Simulation summary

[r2SCAN+D3(BJ)] orthorhombic YSF [Pnma], -3% biaxial strain in the (001) plane: low-frequency dielectric constant = 10.8